Formula	Symmetry	System	Theory	Remark	Result
CuGeO3	-	Cr substituting for Cu in a sheet, 1 in 6	r2SCAN+rVV10	-	cell spin magnetic moment 7 μB
Rb2CdSbH	P21/m	Al substituting for Cd, 1 in 6	DFT (PBEsol)	doubtful: it relaxed to a cell whose proportions differ from the given one's by over 8%	cell spin magnetic moment 1 μB; maximum local spin moment 0.045 μB
monoclinic LuScTa2O8	#3	neutral vacant Ta site (site 1 of 2), cell size N_atoms = 24	DFT (PBEsol)	-	cell spin magnetic moment 1 μB; maximum local spin moment 0.202 μB
trigonal RbScGeBr6	#149	Sc-site Cd, sublattice concentration 1/6	r2SCAN meta-GGA	-	cell spin magnetic moment 1 μB; maximum local spin moment 0.070 μB
orthorhombic ordered PbS0.125Se0.75Te0.125	#65	Se-site Sb (site 2 of 2), sublattice concentration 1/12	DFT (PBEsol)	doubtful	cell spin magnetic moment 0.229 μB; maximum local spin moment 0.057 μB
alpha-TcCl3	-	Cl-site Se (site 2 of 3), sublattice concentration 1/18	SCAN	-	cell spin magnetic moment 1 μB; maximum local spin moment 0.427 μB
orthorhombic ordered ZnS0.75Te0.25	#38	Te-site Bi, sublattice concentration 1/4	vdW-DF2	doubtful	cell spin magnetic moment 0.260 μB; maximum local spin moment 0.065 μB
monoclinic CuAsO4	#15	O-site N (site 2 of 2), 3.12% N-doped	TASK	-	cell spin magnetic moment 0.999 μB; maximum local spin moment 0.793 μB
Y3ScO6	R-3	Mn substituting for Y, 8.33% Mn	WC	-	cell spin magnetic moment 4 μB; maximum local spin moment 3.613 μB
monoclinic CaMnGe2O7	#5	O-site F (site 2 of 4), sublattice concentration 1/21	r2SCAN meta-GGA	-	cell spin magnetic moment 10 μB; maximum local spin moment 3.400 μB
WMo2Se2Te4	P-6m2	As substituting for Te (site 2 of 2), 1 in 16	DFT (PBEsol)	doubtful: the moment doesn't fit the electron count, so bands are partly filled on this k-mesh	cell spin magnetic moment 0.738 μB; maximum local spin moment 0.143 μB
cubic MgLa4Ru	#216	Ru-site Mn, sublattice concentration 1/4	DFT (PBEsol)	doubtful	cell spin magnetic moment 0.222 μB; maximum local spin moment 0.099 μB
triclinic Sr4Zr4O11	#1	neutral vacant Sr site (site 1 of 4), cell size N_atoms = 38	DFT (PBEsol)	-	cell spin magnetic moment 2 μB; maximum local spin moment 0.057 μB
trigonal Ba3Mn2WO9	#164	neutral Li interstitial, cell size N_atoms = 30	BEEF-vdW	doubtful: the moment doesn't fit the electron count, so bands are partly filled on this k-mesh	cell spin magnetic moment 16.87 μB; maximum local spin moment 3.889 μB
rhombohedral BaMnS2O8	#148	neutral Mn-on-S antisite defect, cell size N_atoms = 36	r2SCAN meta-GGA	-	cell spin magnetic moment 16 μB; maximum local spin moment 4.247 μB
tetragonal AgZn2MnS4	#121	S-site Br, sublattice concentration 1/16	HSE06 hybrid DFT	-	cell spin magnetic moment 17 μB; maximum local spin moment 4.228 μB
LaOH	R-3m	neutral La vacancy, 24-atom cell	r2SCAN+D3(BJ)	-	cell spin magnetic moment 1 μB; maximum local spin moment 0.062 μB
HgGaTeI	-	Ga-site Cd in a sheet, sublattice concentration 1/9	SCAN+rVV10	-	cell spin magnetic moment 1 μB; maximum local spin moment 0.144 μB
rhombohedral Na3TeF	#166	Te-site Sb, sublattice concentration 1/7	DFT (PBEsol)	-	cell spin magnetic moment 1 μB; maximum local spin moment 0.210 μB
monoclinic H2FePO5	#15	O-site N (next to 2 H), 5% N-doped	r2SCAN meta-GGA	not the ground state; doubtful: the cell isn't fully relaxed	cell spin magnetic moment 19 μB; maximum local spin moment 4.071 μB
zinc-blende GaP	F-43m	Se substituting for Ga, 1 in 16	r2SCAN meta-GGA	-	cell spin magnetic moment 1 μB; maximum local spin moment 0.310 μB
tetragonal Co5Ni4	#139	Co-site Au (next to 8 Co and 4 Ni), sublattice concentration 1/15	DFT (PBEsol)	doubtful	cell spin magnetic moment 29.94 μB
MgMoF5	C2/c	neutral Mg vacancy, 28-atom cell	RS-DDH	not the ground state	cell spin magnetic moment 10 μB; maximum local spin moment 2.584 μB
monoclinic ordered MgSe0.5Te0.5	#8	Mg-site In (site 4 of 4), sublattice concentration 1/16	GAM	doubtful: the moment doesn't fit the electron count, so bands are partly filled on this k-mesh	cell spin magnetic moment 0.888 μB; maximum local spin moment 0.244 μB
InSbSe3	-	In-site Ti in a sheet, sublattice concentration 1/4	EV93	doubtful: the moment doesn't fit the electron count, so bands are partly filled on this k-mesh	cell spin magnetic moment 0.779 μB; maximum local spin moment 0.636 μB
rhombohedral YC3O6H3	#160	neutral vacant C site, cell size N_atoms = 26	r2SCAN+D3(BJ)	-	cell spin magnetic moment 2 μB; maximum local spin moment 1.275 μB
SiO2	C2/m	H substituting for O (site 4 of 8), 1 in 24	DFT (PBEsol)	-	cell spin magnetic moment 1 μB; maximum local spin moment 0.093 μB
TiCoCuSn	F-43m	Bi substituting for Sn, 1 in 8	vdW-DF-cx	doubtful: the moment doesn't fit the electron count, so bands are partly filled on this k-mesh	cell spin magnetic moment 0.823 μB; maximum local spin moment 0.166 μB
wurtzite ZnS	#186	Zn-site Hf, sublattice concentration 1/18	HSE06 hybrid DFT	doubtful	cell spin magnetic moment 2 μB
monoclinic ScCu2O4	#15	Sc-site Lu, sublattice concentration 1/4	r2SCAN+D3(BJ)-ATM	-	cell spin magnetic moment 3.994 μB
Tl2Sn2S3	C2/c	In substituting for Sn, 1 in 8	DFT (PBEsol)	doubtful	cell spin magnetic moment 0.444 μB; maximum local spin moment 0.077 μB
rhombohedral BiFeO3	R3c	P substituting for Fe, 1 in 6	r2SCAN+rVV10	-	cell spin magnetic moment 3.02 μB; maximum local spin moment 3.892 μB